First-principles data

V2W3Sn (space group Cmmm) | LDA (remark: doubtful: it includes the strain energy of another functional's geometry) | V₅Sn–W₅Sn mixing energy (Cmmm endmembers as reference) 53.27 meV/atom